Calculated properties

We ran r2SCAN+D3(BJ) on a neutral Pt vacancy (next to 1 S and 5 Se) in TaPt2S2Se4 [Cm] (27-atom cell, from the pure elements) and found that its defect formation energy is 1.72 eV.
We ran r²SCAN on the Bi_In⁰ defect in Pt9In2Bi [P4/mmm] (24-atom cell, chemical potentials of the pure elements) and found that its defect formation energy is 1.93 eV.